compound; symmetry; case; functional; result
BiSb5Se2Te7; P3m1; neutral Sb vacancy (site 5 of 5), 45-atom cell; r²SCAN+D3(BJ); "mean radial shift ⟨Δr⟩ of the defect's first neighbours (negative if inward) -0.011 Å; largest atomic shift in the host crystal 0.214 Å"
AlBAs2; P-4m2; -; DFT (LDA); calculated E_g (direct) 0.627 eV
(110)-oriented tetragonal Fe4Pt5 surface; I4/mmm, no. 139; 17.0 Å film; PET-OMat-S (machine-learned potential); γ_surf 2.28 J/m²
trigonal CaAg2S2; P-3m1, no. 164; -; DFT-PBEsol; "elastic stiffness c13 49.35 GPa; elastic stiffness c33 103.8 GPa; elastic stiffness c44 32.82 GPa; Poisson's ratio from the Hill-averaged bulk and shear moduli 0.313; aggregate compressional wave velocity V_P 4.552 km/s; polycrystalline transverse sound velocity 2.375 km/s"
cubic YMnCo4; F-43m, no. 216; V_Y⁰ defect, 24-atom cell; optPBE-vdW; "mean density of states in a window of roughly ±0.4 eV centred on E_F 1.127 states/eV per atom; spin polarisation near the Fermi level -58.00 %; highest spin moment of any atom 3.674 μ_B"
Sn2Ge3; Cm; Bi substituting for Sn (site 1 of 4), 1 in 12; DFT-PBEsol; mean density of states in a window of roughly ±0.4 eV centred on E_F 0.178 states/eV per atom
trigonal Ba5V5O14; P-3m1, no. 164; Br_O defect (2-fold site), 1 in 14; r²SCAN+D3(BJ)-ATM; "M_tot per cell 8 μ_B; highest spin moment of any atom 1.888 μ_B"
In2AlNP2; Imm2; (010) surface, 7.9 Å film; HISS; calculated E_g (direct) 1.174 eV